Q: What does r2SCAN meta-GGA give for a-Ti0.88Ta0.12O2.06 (remark: a learned potential made the glass)?
A: The dielectric constant κ (static) is 29.9.